First-principles data

With optB88-vdW, we obtain for tetragonal RbI2 (space group I4/mmm) (remark: without LO-TO splitting) a highest optical phonon frequency at Γ of 149 1/cm.
With r2SCAN meta-GGA, we obtain for trigonal CdZn4Te5 (space group P3m1) (remark: without LO-TO splitting) a highest optical phonon frequency at Γ of 200 1/cm.
Calculations on orthorhombic WGe5C6 (space group C222) (at 6 GPa) with PET-OMAD-S (machine-learned potential) (remark: without LO-TO splitting) yield a highest optical phonon frequency at Γ of 801 1/cm.
With PET-MAD-S 1.6 (machine-learned potential), we obtain for orthorhombic MgZrZnSn (space group Pmmm) (remark: without LO-TO splitting) a highest optical phonon frequency at Γ of 289 1/cm.
With PET-MAD-S 1.6 (machine-learned potential), we obtain for rhombohedral InGa4P2Sb3 (space group R3m) (at 2 GPa) (remark: without LO-TO splitting) a highest optical phonon frequency at Γ of 369 1/cm.
With SevenNet-l3i5 (machine-learned potential), we obtain for SrIrZn2 (space group R3m) (-3% biaxial strain in the (0001) plane) (remark: without LO-TO splitting) a highest optical phonon frequency at Γ of 236 1/cm.
Calculations on tetragonal Ir2FeNi (space group I-4m2) with r2SCAN meta-GGA (remark: without LO-TO splitting) yield a highest optical phonon frequency at Γ of 223 1/cm.
Calculations on NaBiS2 (space group I41/amd) with r2SCAN meta-GGA (remark: without LO-TO splitting) yield a highest optical phonon frequency at Γ of 231 1/cm.